Calculated properties

- hexagonal CaTe (P63/mmc), +0.5% uniaxial deformation along [1-100]: DFT-PBEsol computed minimum direct energy gap 1.778 eV
- GaAl2NP2 (Cm): DFT-r2SCAN directionally averaged hole effective mass (harmonic mean) 0.466 m_0
- monoclinic LuAgS2 (C2): WC computed minimum direct energy gap 2.141 eV
- tetragonal Al3P2Bi (P-4m2), at the lattice parameters of Al3P2Sb: DFT-HSE06 computed band gap Eg 0.64 eV
- tetragonal MgInBr2Cl (P4/mmm): DFT-HSE06 lattice constant a 5.367 angstrom, cell parameter along the c axis 4.888 angstrom, ρ 3.944 g/cc, mean NN distance 2.777 angstrom, minimum first-shell distance around Cl 2.444 angstrom, distance from Cl to its farthest first-shell neighbor 2.444 angstrom
- Na2AlGaS4 (I-4): GW (G0W0@PBEsol) computed band gap Eg 4.68 eV
- orthorhombic Ca2Pd2CoNiP4 (C222): BEEF-vdW net magnetization 0.12 μB/atom
- rhombohedral Cs2Na2HgSb2 (R-3m): DFT-PBEsol formation enthalpy -0.35 eV per atom
- cubic Sc4Pd3PtBi4 (P-43m), at the lattice parameters of Gd4Pd3PtBi4: PET-OMat-S (machine-learned potential) lowest optical phonon frequency at Γ (imaginary shown as negative) 58.43 cm-1
- hexagonal CaZnPb (P63mc), pressure: 0.5 GPa: DFT-PBEsol DOS within ~0.2 eV of EF 0.137 states/eV per atom
- monoclinic Cd3AsClI2 (Pm): DFT-r2SCAN computed band gap Eg 1.21 eV
- rhombohedral InGaZnO4 (R3m), pressure: 4 GPa: DFT-PBEsol volume per atom 11.4 Å^3/atom